formula, symmetry, case, theory, remark, isotropic ²⁹Si hyperfine coupling a [MHz], axial ²⁹Si hyperfine coupling b (A∥ = a + 2b) [MHz]
4H-SiC, -, "Va(C)–Sc(Si) center, 4H polytype, charge 0, spin 1/2, on the hexagonal site of C and the quasi-cubic site of Si, about Cs symmetry, nucleus: Si with 3 C at 1.86 to 1.88 Å, with the most spin", DD-PBE0 on HSE06 geometries, the isotropic part lacks core polarization, -203, -40.6
diamond cubic Si, Fd-3m, "Bi on Si's site, charge 0, spin 1/2, about Td symmetry, nucleus: Si with 3 Si at 2.33 Å and 1 Bi at 2.63 Å, with the most spin, mean of 4 alike", HSE06, the cell is far too small for this state; the isotropic part lacks core polarization, -4.15, -5.24